crystal; case; method; remark; result
β-Si3N4(0001) with 6.0 NH2 and 6.0 NH per nm²; etch step (*N)2(*NH)SiBr + H2O(g) → (*N)2SiBr(OH)···*NH2 (H2O adding across the Si-N back bond (to *NH)), 1.50 nm² cell; RPBE//r2SCAN+rVV10; "r2SCAN+rVV10 missed its lab check on barriers; a lower path may exist; other bonds change too; the product isn't quite the equation's"; reverse activation energy 2.96 eV
(111)-oriented Si with 100% of its top-layer atoms carrying one OH apiece; etch step (*Si)3Si(OH) + HCl(g) → (*Si)3SiCl + H2O(g) (HCl replacing OH), 1.15 nm² cell; rev-vdW-DF2//r2SCAN+rVV10; "r2SCAN+rVV10 missed its lab check on barriers; a higher saddle may lie on the way; a lower path may exist; the saddle covers only a later part of the step; the saddle covers only part of the step"; reverse barrier height measured from the adsorbed product state 0.41 eV
α-quartz SiO2(0001) with 9.7 geminal silanols per nm²; etch step (*O)2SiF2 + HF(g) + HF(g) → (*O)SiF3 + *OH + HF(g) (HF breaking the Si-O back bond, with a second HF as the proton's relay), 1.44 nm² cell; r2SCAN+rVV10; "this method missed its lab check on barriers; a higher saddle may lie on the way; the saddle covers only a later part of the step; the saddle covers only part of the step"; Ea,rev (from the adsorbed products) 0.71 eV
SiO2 on Si0.75Ge0.25(001) strained to the silicon lattice; Si dangling bond (backed by two Si and one Ge, a model of the Pb1 centre) near the interface, 1.0 Å into the Si0.75Ge0.25 from interface 1, total charge 0, reaction: Si-H + HF → Si-F + H2; HISS; "one path at one site in one model; the products have a lower arrangement; not checked against measurements"; reverse activation energy 1.70 eV